indium monophosphide (F$\bar{4}$3m, No. 216), Cu interstitial at the P-core 90° Shockley partial dislocation, Burgers vector 1/6⟨112⟩, line along ⟨110⟩, glide plane (111), core structure: glide set, with the double-period reconstruction, one defect per 16.7 Å of line; DFT-r2SCAN (remark: not checked against measurements; includes the potential of a charged line, which depends on the cell); -1/-3 charge-state transition energy at the dislocation core, referenced to the bulk valence band edge: 0.99 eV
carborundum (P6$_{3}$mc, No. 186), Cl substituting for C at the 30° C-core basal Shockley partial, 4H polytype, Burgers vector 1/3⟨1-100⟩, line along ⟨11-20⟩, glide plane (0001), core structure: glide set, with its core atoms paired along the line, one defect per 12.3 Å of line; DFT-r2SCAN (remark: not checked against measurements); +2/+1 charge-state transition energy at the dislocation core, referenced to the bulk valence band edge: 0.60 eV; bulk defect level (+3/+2) above E$_{v}$: 1.36 eV; bulk defect level (+2/+1) above E$_{v}$: 1.81 eV; bulk defect level (+1/0) above E$_{v}$: 2.05 eV; bulk defect level (0/-1) above E$_{v}$: 2.45 eV